Simulation summary

When HfCrNi2B2 (hafnium chromium nickel boride) in P-62m is calculated with PBE, the volume per atom is 10.7 Å^3/atom. We ran PBEsol on YZnGaO4 in R3m (+1.6% biaxial strain in the (10-10) plane) and found that its c is 25.43 angstrom, its crystal density is 5.503 g/cc, its average nearest-neighbor distance ⟨dNN⟩ is 1.993 angstrom, its minimum first-shell coordination distance d_min of Zn is 1.978 angstrom, its maximum first-shell bond length around zinc is 2.048 angstrom and its strain along the (10-10) plane normal is -1.673 %. When La4N2S3 in Pnnm is calculated with MACE-MPA-0+D3(BJ) (machine-learned potential) (remark: doubtful: it relaxed to a cell whose proportions differ from the given one's by over 8%; without LO-TO splitting), the highest phonon wavenumber at q = 0 (without LO–TO splitting) is 454 cm-1. When ordered Zr0.125Ti0.875N in C2/m ((001) in-plane biaxial strain of -0.5%) is calculated with PBEsol, the computed energy gap is 0.00 eV. When BaCrF5 in P212121 is calculated with r²SCAN, the largest local spin magnetic moment μ_spin is 2.860 Bohr magnetons. When ordered Zr0.5Ti0.5N in R-3m (same cell size and shape as ZrMoN2) is calculated with PBE, the DOS near EF (about ±0.2 eV) is 0.412 states/eV per atom and the ⟨vF⟩ is 6.300 10⁵ m/s. When Ba2TiRuO6 (barium titanium ruthenium oxide) in Pmm2 is calculated with LDA, the formation energy is -3.01 eV/atom. When Li3N (lithium nitride) in P6/mmm (-1% axial strain in the [0001] direction) is calculated with PBEsol, the average transverse strain is 0.045 %. When ordered In0.5Ga0.5P in P-4m2 (same cell size and shape as InGaAs2) is calculated with PET-OMAD-S+D3(BJ) (machine-learned potential), the G_VRH is 33.63 GPa, the Young's modulus (Voigt–Reuss–Hill average) is 80.55 GPa, the C11 is 95.68 GPa, the C12 is 8.74 GPa, the C13 is 27.80 GPa and the C33 is 79.55 GPa. We ran PBEsol on ZrTa3Si4 (zirconium tantalum silicide) in Pmm2 (4.5 GPa) and found that its volume per atom is 15.5 Å^3/atom. We ran LDA on ordered ZnGe0.5Si0.5N2 in P21 ((001) in-plane biaxial strain of +1%) and found that its maximum first-shell bond length around nitrogen is 2.034 angstrom and its strain along the (001) plane normal is -0.688 %. We ran revPBE on ordered PbZr0.5Ti0.5O3 in P4mm (-3% axial strain in the [110] direction) and found that its computed energy gap is 1.61 eV.